RbIrTe2 (P-3m1)
functional: r2SCANh
V/N: 29 Å³/atom

STaTe (F-43m, cubic)
functional: GGA-PBEsol
V/N: 24 Å³/atom

GaI4NaRb2 (P2/m, monoclinic), at 4 GPa
functional: mBEEF
V/N: 36 Å³/atom

GaMoSb (I4mm, tetragonal)
functional: HSE
V/N: 17 Å³/atom

In2SeTe (P1, triclinic)
functional: SevenNet-l3i5+D3(BJ) (machine-learned potential)
V/N: 29 Å³/atom

AgO2Y (P6_3/mmc, hexagonal)
functional: LDA
V/N: 16 Å³/atom

Li2S3Si (Cmc2_1, orthorhombic), at 4 GPa
functional: GGA-PBEsol
V/N: 18 Å³/atom

Cl6Rb2S (Fm-3m, cubic)
functional: GGA-PBEsol
V/N: 26 Å³/atom

Co2O6SbSc (R3, rhombohedral)
functional: GGA-PBEsol
remark: not the ground state
V/N: 11 Å³/atom

Co2SrZr (P4/mmm, tetragonal)
functional: HSE12s
remark: doubtful
V/N: 22 Å³/atom

LaO4Sc (Cm, monoclinic)
functional: HSE
V/N: 13 Å³/atom

Zn4SeS3F4 (P1)
functional: r²SCAN
V/N: 20 Å³/atom

BaCaNi (P2_1/m, monoclinic), +1% uniaxial strain along [100]
functional: r²SCAN
V/N: 35 Å³/atom

Cd3PbSe2Te2 (Amm2, orthorhombic)
functional: GGA-PBEsol
V/N: 32 Å³/atom

CdSiSr (I-4m2, tetragonal)
functional: r2SCAN+D3(BJ)
V/N: 26 Å³/atom

Au2CdY (Fm-3m, cubic)
functional: GGA-PBEsol
V/N: 20 Å³/atom